Computed values

the study of a defect (r2SCAN, against HSE06's band edges) gives a Ge atom occupying an As lattice site (Ge$_{As}$) in GaAl$_{4}$As$_{3}$P$_{2}$ (space group Cmc2$_{1}$) an E$_{form}$ (mid-gap Fermi level, growth conditions favoring the defect) of 0.52 eV. the study of a defect (r2SCAN+rVV10, against HSE06's band edges) gives a Te-site vacancy (V$_{Te}$) in chalcopyrite LiInTe$_{2}$ an E$_{form}$ (mid-gap Fermi level, growth conditions favoring the defect) of 1.44 eV. the study of a defect (r2SCAN, against HSE06's band edges, with one trapped carrier's self-interaction removed) predicts that a K atom occupying a Ba lattice site (K$_{Ba}$) in Ba$_{3}$SrGa$_{2}$Sb$_{2}$O$_{12}$ (space group Pn$\bar{3}$m) has an E$_{form}$ (mid-gap Fermi level, growth conditions favoring the defect) of 1.33 eV. the study of a defect (r2SCAN+rVV10, against HSE06's band edges) gives interstitial H in Mg3SiTe (space group P63mc) an E$_{form}$ (mid-gap Fermi level, growth conditions favoring the defect) of 1.43 eV.